DFT results

Calculations on monoclinic WLa2N3 in C2/m, No. 12 with r²SCAN yield a V/N of 15.6 Å³ per atom. With DD-RSH-CAM with spin-orbit coupling, we obtain for tetragonal HZO (HfZrO4) in P-4m2, No. 115 a calculated bandgap energy of 6.94 eV. With r²SCAN, we obtain for v(Mo)[0] in tetragonal Mo4GdNa5O16 in I41/a, No. 88 (Mo-rich conditions) an E_form of 11.97 eV. With r²SCAN, we obtain for monoclinic Al3Mg9Sr in C2/m, No. 12 an elastic shear modulus of 29 GPa and a tensile modulus of 71 GPa. Calculations on v(O)[0] in fergusonite samarium niobate with r²SCAN (remark: 4f moments left out) yield a net magnetic moment of the vacancy supercell relative to the pristine supercell of 0.00 μ_B. Calculations on Sc4AsS2 in Cmcm with r2SCAN+rVV10 yield a bulk modulus of 100 GPa. With GGA-PBEsol, we obtain for tetragonal MoTi4Te4(210) in I4/m, No. 87 a surface energy γ of 0.57 J/m^2. Calculations on tetragonal Sc5Se4 in I4/m, No. 87 with r2SCAN+rVV10 yield a bulk modulus of 65 GPa.